Formula  Case  Functional  Remark  Result
nitrogen dangling bond with three Ga neighbours plus an added F atom, near the interface of SiO2 grown on the polar faces of GaN  1.1 Å inside GaN from interface 2, SiO2/GaN on the (000-1) N face  HSE06  one site in one model  net spin moment (charge state 0) 0.00 μB; length of the F atom's shortest bond, to N (charge state 0) 1.444 Å; intrinsic atomic orbital (IAO) charge of the F atom (charge state 0) -0.19 e
C on Si's site with added F near the interface of nitrided SiO2 on the polar faces of 4H-SiC  interface 1 of nitrided SiO2 on Si-face 4H-SiC (0001), 5.8 Å into the 4H-SiC  HSE06  one site in one model  net spin moment (charge state -1) 0.00 μB
an extra Ca atom in silicon-rich hydrogenated amorphous silicon nitride (SiN:H) with 13% H  charge 0, mean over cells  r2SCAN  the glass is a bond-switching model; charge or spin leaves the guest in some cells  net spin moment (at the transition state of migration) 0.0 μB; distance from Ca to its nearest atom (at the transition state of migration) 2.34 Å; strain energy of the glass (at the transition state of migration) 4.08 eV
O vacancy in the vicinity of the a-In2O3/a-HfO2 interface  interface 1, depth 5.4 Å into a-HfO2, 2 hafnium neighbors  HSE06  one site in one model  net spin moment (charge state +1) 1 μB; shortest distance across the vacancy, Hf-Hf (charge state +1) 3.67 Å; largest Hirshfeld spin of one atom, on Hf (charge state +1) 0.53 μB